We ran BLYP on the (1 0 1) surface plane of PuIn [No. 123] (10.5 Å film) (remark: doubtful: it includes the strain energy of another functional's geometry) and found that its specific surface energy is 0.4 J m⁻².
We ran MACE-MPA-0 (machine-learned potential) on the (1 0 1) surface plane of Ti3TaMn2 [No. 123] (11.3 Å film) and found that its specific surface energy is 2.2 J m⁻².